First-principles data

Compound	Case	Functional	Remark	Result
pair of neutral Mo and Xe atoms in vacuum	state: lowest found, energy reference: free atoms	scalar-relativistic PBE0	not checked against measurements	energy relative to the separated atoms at R = 0.35 Å 8652.5 eV; energy relative to the separated atoms at R = 0.4 Å 5959.5 eV; energy relative to the separated atoms at R = 0.45 Å 4295.4 eV; energy relative to the separated atoms at R = 0.5 Å 3198.7 eV; energy relative to the separated atoms at R = 0.6 Å 1838.2 eV; energy relative to the separated atoms at R = 0.7 Å 1068.2 eV
pair of neutral Rb and Hf atoms in vacuum	state: lowest found, energy reference: free atoms	scalar-relativistic MP2	not checked against measurements; lacks spin-orbit coupling, which matters here	energy relative to the separated atoms at R = 3 Å 0.477 eV
an isolated pair of neutral Zn and Re atoms	lowest electronic state found, relative to the separate atoms	scalar-relativistic CCSD(T)	not checked against measurements; lacks spin-orbit coupling, which matters here	energy relative to the separated atoms at R = 2 Å 2.906 eV; energy relative to the separated atoms at R = 2.2 Å 1.367 eV; energy relative to the separated atoms at R = 2.4 Å 0.591 eV; energy relative to the separated atoms at R = 2.6 Å 0.221 eV
pair of neutral Sr and Ru atoms in vacuum	state: lowest found, energy reference: free atoms	scalar-relativistic LDA	not checked against measurements	energy relative to the separated atoms at R = 0.3 Å 10093.8 eV; energy relative to the separated atoms at R = 0.35 Å 6811.8 eV; energy relative to the separated atoms at R = 0.45 Å 3416.8 eV; energy relative to the separated atoms at R = 0.5 Å 2444.1 eV; energy relative to the separated atoms at R = 0.6 Å 1357.9 eV; energy relative to the separated atoms at R = 0.7 Å 812.7 eV
pair of neutral Zr and Sb atoms in vacuum	state: lowest found, energy reference: free atoms	scalar-relativistic MP2	not checked against measurements	energy relative to the separated atoms at R = 1.5 Å 33.60 eV; energy relative to the separated atoms at R = 1.6 Å 22.58 eV; energy relative to the separated atoms at R = 2 Å 1.804 eV; energy relative to the separated atoms at R = 2.2 Å -1.140 eV; energy relative to the separated atoms at R = 2.4 Å -2.144 eV
pair of neutral Co and Cs atoms in vacuum	state: lowest found, energy reference: free atoms	scalar-relativistic LDA	not checked against measurements	energy relative to the separated atoms at R = 1.3 Å 33.62 eV; energy relative to the separated atoms at R = 1.4 Å 20.12 eV; energy relative to the separated atoms at R = 1.5 Å 11.52 eV; energy relative to the separated atoms at R = 1.6 Å 6.088 eV; energy relative to the separated atoms at R = 1.8 Å 0.779 eV; energy relative to the separated atoms at R = 2 Å -0.896 eV
pair of neutral Rh and I atoms in vacuum	state: lowest found, energy reference: free atoms	scalar-relativistic r2SCAN	not checked against measurements	energy relative to the separated atoms at R = 1.4 Å 44.68 eV; energy relative to the separated atoms at R = 1.5 Å 27.60 eV; energy relative to the separated atoms at R = 1.6 Å 16.53 eV; energy relative to the separated atoms at R = 1.8 Å 4.657 eV; energy relative to the separated atoms at R = 2 Å -0.279 eV; energy relative to the separated atoms at R = 2.2 Å -2.213 eV
pair of neutral He and Tc atoms in vacuum	state: lowest found, energy reference: free atoms	scalar-relativistic PBE0	not checked against measurements	energy relative to the separated atoms at R = 2.2 Å 0.304 eV; energy relative to the separated atoms at R = 2.4 Å 0.201 eV; energy relative to the separated atoms at R = 2.6 Å 0.129 eV
pair of neutral He and Ca atoms in vacuum	state: lowest found, energy reference: free atoms	scalar-relativistic PBE0	not checked against measurements	energy relative to the separated atoms at R = 3.25 Å 0.084 eV; energy relative to the separated atoms at R = 3.5 Å 0.048 eV; energy relative to the separated atoms at R = 3.75 Å 0.026 eV
pair of neutral Be and Tl atoms in vacuum	state: lowest found, energy reference: free atoms	scalar-relativistic Hartree-Fock	not checked against measurements; lacks spin-orbit coupling, which matters here	energy relative to the separated atoms at R = 1.3 Å 15.69 eV; energy relative to the separated atoms at R = 1.4 Å 10.83 eV; energy relative to the separated atoms at R = 1.5 Å 7.494 eV; energy relative to the separated atoms at R = 1.6 Å 5.187 eV; energy relative to the separated atoms at R = 1.8 Å 2.529 eV; energy relative to the separated atoms at R = 2 Å 1.224 eV
pair of neutral P and Cl atoms in vacuum	state: lowest found, energy reference: free atoms	scalar-relativistic MP2	not checked against measurements	energy relative to the separated atoms at R = 0.45 Å 871.1 eV; energy relative to the separated atoms at R = 0.5 Å 645.6 eV; energy relative to the separated atoms at R = 0.6 Å 380.7 eV; energy relative to the separated atoms at R = 0.7 Å 242.8 eV; energy relative to the separated atoms at R = 0.8 Å 163.9 eV; energy relative to the separated atoms at R = 0.9 Å 110.8 eV
pair of neutral Na and Pd atoms in vacuum	state: lowest found, energy reference: free atoms	scalar-relativistic MP2	not checked against measurements	energy relative to the separated atoms at R = 2 Å 0.230 eV; energy relative to the separated atoms at R = 2.2 Å -0.530 eV
pair of neutral Si and W atoms in vacuum	state: lowest found, energy reference: free atoms	scalar-relativistic PBE0	not checked against measurements	energy relative to the separated atoms at R = 0.6 Å 802.5 eV; energy relative to the separated atoms at R = 0.7 Å 472.1 eV; energy relative to the separated atoms at R = 0.8 Å 293.1 eV
pair of neutral K and Mn atoms in vacuum	state: lowest found, energy reference: free atoms	scalar-relativistic ωB97M-V	not checked against measurements	energy relative to the separated atoms at R = 3 Å 0.235 eV; energy relative to the separated atoms at R = 3.25 Å 0.019 eV
pair of neutral C and Te atoms in vacuum	state: lowest found, energy reference: free atoms	scalar-relativistic Hartree-Fock	not checked against measurements	energy relative to the separated atoms at R = 0.15 Å 10241.7 eV; energy relative to the separated atoms at R = 0.2 Å 5975.9 eV; energy relative to the separated atoms at R = 0.25 Å 3721.0 eV; energy relative to the separated atoms at R = 0.3 Å 2448.8 eV; energy relative to the separated atoms at R = 0.35 Å 1700.7 eV; energy relative to the separated atoms at R = 0.4 Å 1232.5 eV
pair of neutral Cu and As atoms in vacuum	state: lowest found, energy reference: free atoms	scalar-relativistic r2SCAN	not checked against measurements	energy relative to the separated atoms at R = 2 Å -2.137 eV